Simulation summary

formula; space group; method; result
Mg3 Pd2 Rh1 Y3; P6̄2m, hexagonal; r2SCAN meta-GGA; "unscreened plasma energy of the conduction electrons 3.18 eV; lowest unscreened intraband plasma energy over electric-field directions 2.75 eV; lowest plasmon frequency 11.28 eV; −ε1/ε2 at 633 nm 0.68; solar absorptance αs (opaque) 37 %; light transmittance τv of a 10 nm layer 39 %"
ordered spinel Li₂MgMn₃O₈; -; r²SCAN+U shifted to the HSE06 gap; "refractive index n (λ → ∞) 2.19; optical dielectric constant 4.80; real part of the complex refractive index at 589 nm 2.28; Abbe coefficient 18; optical absorption edge at 1 μm⁻¹ (direct transitions only) 4.13 eV; computed offset of the absorption onset above the band gap 0.32 eV"